First-principles data

Hf interstitial in a-Si<sub>3</sub>N<sub>4</sub>, E<sub>F</sub> halfway between the valence and conduction band edges; r2SCAN (remark: not checked against measurements; a learned potential made the glass; no lower charge was tried; the guest binds to a flaw of the glass in some cells); most stable charge state: 0.00 e
aluminum antimonide [F-43m], substitutional Mg on the Al site at the Al-core 30° Shockley partial, Burgers vector 1/6⟨112⟩, line along ⟨110⟩, glide plane (111), core structure: glide set, with its core atoms paired along the line, one defect per 17.5 Å of line; HSE06 on r2SCAN geometries (remark: not checked against measurements); most stable charge state (at the core, Fermi level at mid-gap): -1 e; most stable charge state (in the bulk, Fermi level at mid-gap): -1 e